{"formula": "BeCu₄P₂", "sg": "Ibam", "xc": "r²SCAN", "density ρ [g/cm3]": 6.41, "energy above the lowest-energy combination of other phases [meV atom⁻¹]": 149, "cohesive energy of the solid [eV per atom]": 3.76, "total DOS at the Fermi energy [per eV per atom]": 0.12}